1. Cu_Ni at the Σ11 (113)[11̄0] symmetric tilt grain boundary in CaF2-type NiSi₂, 0.72 nm² per solute atom: DFT (PBEsol) (remark: not checked against measurements) solute binding energy at the most stable site relative to a substitutional site in bulk NiSi₂, negative if bound -0.47 eV